Calculated properties

crystal & space group & system & method & result \\
\hline
TiAlScO$_{5}$ & Cmc2$_{1}$ & point defect Cl$_{O}$ (site 1 of 5), 1 in 30 & hybrid DFT (HSE06) & lattice constant a 3.823 Å; lattice constant b 9.832 Å; lattice constant c 9.782 Å; mean distance from the doped site to its 4 nearest neighbours 2.543 Å; change in volume per atom 2.151 % \\
PdAl2 & Pnma & Ga substituting for Al (10-fold site), 1 in 16 & hybrid DFT (HSE06) & density of states within about 0.4 eV of the Fermi level 0.171 states/eV per atom \\